First-principles data

We ran r2SCAN on substitutional Sb on the Ge site (Sb_Ge) (4-fold site) in Ca2PtGe2 (calcium platinum germanide) (C2/m) (1 in 12) and found that its density of states within about 0.4 eV of the Fermi level is 0.373 states/eV per atom.
When substitutional Bi on the Si site (Bi_Si) (next to 6 Pt and 3 Zr) in Zr3Pt4Si4 (zirconium platinum silicide) (C2/m) (1 in 12) is calculated with r2SCAN, the density of states within about 0.4 eV of the Fermi level is 0.352 states/eV per atom.
We ran LDA on a neutral Ir vacancy defect (v_Ir) (6-fold site) in Ir3Ni5Si8 (iridium nickel silicide) (Cm) (32-atom cell) and found that its density of states within about 0.4 eV of the Fermi level is 0.255 states/eV per atom.
When a neutral Mg vacancy in MgTiCu4 (F-43m) (24-atom cell) is calculated with rev-vdW-DF2, the density of states within about 0.4 eV of the Fermi level is 0.742 states/eV per atom.
We ran PBEsol on C substituting for O (site 1 of 2) in Rh2O3(II)-type Fe2O3 (Pbcn) (1 in 24) (remark: doubtful: the moment doesn't fit the electron count, so bands are partly filled on this k-mesh) and found that its density of states within about 0.4 eV of the Fermi level is 0.795 states/eV per atom, its spin polarisation near the Fermi level is -76.25 %, its net spin moment of the cell is 17.88 μB and its largest spin moment on one atom is 1.339 μB.
We ran r2SCAN on a neutral Zr vacancy defect (v_Zr) (site 1 of 2) in Zr2Sn intermetallic (Pnma) (24-atom cell) and found that its density of states within about 0.4 eV of the Fermi level is 0.824 states/eV per atom.
We ran PBEsol on a neutral Ga vacancy defect (v_Ga) (next to 2 N) in Ga2NAs (Cm) (32-atom cell) and found that its density of states within about 0.4 eV of the Fermi level is 0.144 states/eV per atom.
We ran MS0 on tetragonal YSi2 and found that its density of states within about 0.4 eV of the Fermi level is 0.430 states/eV per atom.
We ran r2SCAN on neutral antisite Sn on the Al sublattice (Sn_Al) (4-fold site) in BaAl2Sn2 intermetallic (P4/nmm) (30-atom cell) and found that its density of states within about 0.4 eV of the Fermi level is 0.337 states/eV per atom.
We ran HSE06 on substitutional vanadium on the Ta site in a sheet of Hf2TaS3Se3 (25% V) and found that its density of states within about 0.4 eV of the Fermi level is 0.204 states/eV per atom, its spin polarisation near the Fermi level is -18.55 %, its net spin moment of the cell is 2.034 μB and its largest spin moment on one atom is 2.289 μB.
When ZrPtNiPd3 intermetallic (R3m) is calculated with PBEsol, the density of states within about 0.4 eV of the Fermi level is 0.839 states/eV per atom and the highest zone-centre vibration of the computed cell is 364.7 cm⁻¹.
When CaRu2BSn2 (P4/mmm) is calculated with PBEsol, the density of states within about 0.4 eV of the Fermi level is 0.363 states/eV per atom.
We ran HSE06 on Zr3Ni2Si4 (zirconium nickel silicide) (C2/m) and found that its density of states within about 0.4 eV of the Fermi level is 0.290 states/eV per atom.
We ran LDA on Mn3FeB4 (manganese iron boride) (Pm) and found that its density of states within about 0.4 eV of the Fermi level is 0.685 states/eV per atom, its spin polarisation near the Fermi level is -1.94 % and its largest spin moment on one atom is 1.847 μB.
When substitutional Li on the Cu site (Li_Cu) (site 1 of 3) in Pt3Cu5 intermetallic (Cmmm) (1 in 20) is calculated with EV93, the density of states within about 0.4 eV of the Fermi level is 0.680 states/eV per atom.
We ran PBEsol on neutral antisite In on the Au sublattice (In_Au) in AuAg8In3 intermetallic (P3m1) (48-atom cell) (remark: doubtful) and found that its density of states within about 0.4 eV of the Fermi level is 0.247 states/eV per atom.
We ran PBEsol on Hg substituting for Ga (site 2 of 5) in Rh3Ga5 (P-1) (1 in 20) and found that its density of states within about 0.4 eV of the Fermi level is 0.292 states/eV per atom.
We ran r2SCAN-L on TaWGe (tantalum tungsten germanide) (P-62m) and found that its density of states within about 0.4 eV of the Fermi level is 0.403 states/eV per atom.
When Ag substituting for Pt (site 1 of 3) in Na3Pt10Si5 (R32) (1 in 20) is calculated with HISS, the density of states within about 0.4 eV of the Fermi level is 0.212 states/eV per atom.
We ran r2SCAN on Lu substituting for Sc (10-fold site) in Sc3Pd2 (R-3) (1 in 18) and found that its density of states within about 0.4 eV of the Fermi level is 1.004 states/eV per atom.
When an isolated sheet of ordered Hf0.5Ti0.5VSe4 is calculated with r2SCAN, the density of states within about 0.4 eV of the Fermi level is 0.373 states/eV per atom, the spin polarisation near the Fermi level is 65.63 % and the largest spin moment on one atom is 1.375 μB.
When neutral H at an interstitial site (H_i) in WPtCu intermetallic (P4/nmm) (54-atom cell) is calculated with HISS, the density of states within about 0.4 eV of the Fermi level is 0.244 states/eV per atom.
We ran PBEsol on neutral antisite Zn on the Mg sublattice (Zn_Mg) in ordered Mg0.5Zn0.5La (Fm-3m) (32-atom cell) and found that its density of states within about 0.4 eV of the Fermi level is 0.943 states/eV per atom.
When Cu substituting for Ni in Ni2AgSn4 (R-3m) (1 in 8) is calculated with PBEsol, the density of states within about 0.4 eV of the Fermi level is 0.376 states/eV per atom.